First-principles data

According to PBEsol on HSE06 geometries, Pt on Si's site next to Se on Si's site in diamond cubic Si in Fd-3m (charge +1, spin 1/2, about C1 symmetry, nucleus: Si with 1 Pt at 2.32 Å and 3 Si at 2.33 to 2.41 Å, 2.32 Å from the atom with the most spin) (remark: sensitive to the k-mesh; rough, as it's sensitive to the k-mesh; the isotropic part lacks core polarization) has an isotropic ²⁹Si hyperfine coupling a of -25.3 MHz and an axial ²⁹Si hyperfine coupling b (A∥ = a + 2b) of -5.24 MHz.
At the PBEsol on HSE06 geometries level, a sulfur–boron defect pair (S_C–B_Si) in 4H-SiC (4H polytype, charge 0, spin 1/2, on the hexagonal site of C and the hexagonal site of Si, about Cs symmetry, nucleus: Si with 4 C at 1.88 to 1.89 Å, 5.65 Å from the atom with the most spin) (remark: the cell is far too small for this state; sensitive to the k-mesh; rough, as it's sensitive to the k-mesh; the isotropic part lacks core polarization) shows an isotropic ²⁹Si hyperfine coupling a of -31.7 MHz and an axial ²⁹Si hyperfine coupling b (A∥ = a + 2b) of -0.87 MHz.